Q: What does DFT-LDA give for trigonal InGaAl2N4 [P3m1, trigonal] (remark: doubtful: it includes the strain energy of another functional's geometry)?
A: The formation enthalpy is -1.06 eV atom⁻¹.

Task: estimate the PET-OMat-S (machine-learned potential) result for tetragonal CaBeTiPb2 [P4/nmm, tetragonal].
Answer: formation enthalpy 0.02 eV atom⁻¹

Q: What does DFT (PBEsol) give for orthorhombic Mn2CoNi [Pmmm, orthorhombic]?
A: The formation enthalpy is -0.03 eV atom⁻¹.

Q: What does SevenNet-l3i5 (machine-learned potential) give for rhombohedral Ga5P3As2 [R3m, rhombohedral]?
A: The formation enthalpy is -0.39 eV atom⁻¹.

Q: What does DFT (PBEsol) give for TiTaC2 [Imma]?
A: The formation enthalpy is -0.85 eV atom⁻¹.

Task: estimate the rev-vdW-DF2 result for trigonal GeSiCSn [P3m1, trigonal].
Answer: formation enthalpy 0.39 eV atom⁻¹

Task: estimate the WC result for a 2D form of TiSn2S6 (remark: doubtful: it includes the strain energy of another functional's geometry).
Answer: formation enthalpy -0.67 eV atom⁻¹

Q: What does r2SCAN meta-GGA give for trigonal TaReS2Se2 [P3m1, trigonal] (remark: doubtful: it includes the strain energy of another functional's geometry)?
A: The formation enthalpy is -0.67 eV atom⁻¹.

Task: estimate the r2SCAN meta-GGA result for monoclinic CdTiSi2O7 [C2, monoclinic] (remark: doubtful: it includes the strain energy of another functional's geometry).
Answer: formation enthalpy -2.81 eV atom⁻¹

Q: What does r2SCAN meta-GGA give for RuCo [Cmmm] (remark: doubtful: it includes the strain energy of another functional's geometry)?
A: The formation enthalpy is 0.28 eV atom⁻¹.

Q: What does PET-OMat-S (machine-learned potential) give for monoclinic YSc2Al3N6 [Cm, monoclinic]?
A: The formation enthalpy is -1.43 eV atom⁻¹.

Task: estimate the SCAN result for TaVC [P-3m1].
Answer: formation enthalpy -0.55 eV atom⁻¹

Q: What does r2SCAN meta-GGA give for cubic LiAlCo4Se8 [F-43m, cubic]?
A: The formation enthalpy is -0.56 eV atom⁻¹.

Q: What does r2SCAN meta-GGA give for rhombohedral KScPBr [R3m, rhombohedral]?
A: The formation enthalpy is -1.51 eV atom⁻¹.

Task: estimate the DFT (PBE) result for cubic nickel germanide (NiGe) [P2_13, cubic].
Answer: formation enthalpy -0.17 eV atom⁻¹

Experimentally, KI3 (phase not stated) has a formation enthalpy of -78.4 kcal/mol (298 K).
Q: What does PBE+D3(BJ) give for tetragonal potassium triiodide (KI3) [I4/mmm, tetragonal]?
A: The formation enthalpy is -0.97 eV atom⁻¹.

Q: What does DFT (PBEsol) give for a sheet of ReSSe?
A: The formation enthalpy is -0.33 eV atom⁻¹.

Task: estimate the r2SCAN meta-GGA result for tetragonal RuCo2Ni [P4/mmm, tetragonal] (remark: not the ground state; doubtful: it includes the strain energy of another functional's geometry).
Answer: formation enthalpy 0.17 eV atom⁻¹

Q: What does DFT (PBEsol) give for monoclinic K4AgAuP2 [Cm, monoclinic]?
A: The formation enthalpy is -0.41 eV atom⁻¹.

Task: estimate the PBE+D3(BJ) result for Nb3ReS4Se4 [P3m1].
Answer: formation enthalpy -0.83 eV atom⁻¹

Q: What does WC give for monoclinic Ir2PtNiSi4 [Pm, monoclinic] (remark: doubtful: it includes the strain energy of another functional's geometry)?
A: The formation enthalpy is -0.68 eV atom⁻¹.

Q: What does DFT (PBE) give for WMoN2 [P63/mmc] (remark: doubtful: it includes the strain energy of another functional's geometry)?
A: The formation enthalpy is -0.28 eV atom⁻¹.

Task: estimate the DFT (PBE) result for TiSiO4 [Cc].
Answer: formation enthalpy -2.90 eV atom⁻¹

Task: estimate the PBE+U result for CsCoPO4 [P21].
Answer: formation enthalpy -2.39 eV atom⁻¹